NaICl2 (P63/mmc) by PBEsol (remark: without LO-TO splitting) => highest zone-center phonon 291 cm-1
YRu₂CP (Cmcm) by PBEsol => volume 14 Å³/atom